Simulation summary

1. amorphous InGaZnO4 (cooled at 270 K/ps), O atom (of a hydroxyl; neighbours Ga at 2.01 Å (which has 4 O), Zn at 2.09 Å (5 O), In at 2.23 Å (5 O); H at 0.975 Å; 0.98 Å from the defect) at an O vacancy holding two H (charge +2; as one H on metal and a hydroxyl; the missing O was bonded to 2 In, 1 Ga and 1 Zn; nearest metals Ga at 1.7 Å, Zn at 2.2 Å, In at 2.3 Å, In at 2.3 Å and In at 3.7 Å): DFT-r2SCAN (remark: not checked against measurements; a learned potential made the glass; without the cell's charged background, about 0.2 eV higher per unit of positive charge; with the core hole its sign may differ) initial-state chemical shift of the O 1s binding energy from its mean in the defect-free film 1.06 eV, initial-state oxygen 1s core-electron binding energy minus that of the same atom without the defect 1.34 eV